Simulation summary

At the r2SCAN meta-GGA level, Ti5Os4Be in No. 123 shows a calculated energy band gap of 0.00 eV.
At the r2SCAN meta-GGA level, PdAuZnAl in No. 99 shows a calculated energy band gap of 0.00 eV.
At the r2SCAN meta-GGA level, LiCa2Al in No. 225 shows a calculated energy band gap of 0.00 eV.
At the r2SCAN meta-GGA level, Zr3Pd3ZnIn2 in No. 38 shows a calculated energy band gap of 0.00 eV.